crystal	symmetry	theory	net moment [μB/atom]
Ba3Y2H12	P4/mbm	r²SCAN	0.00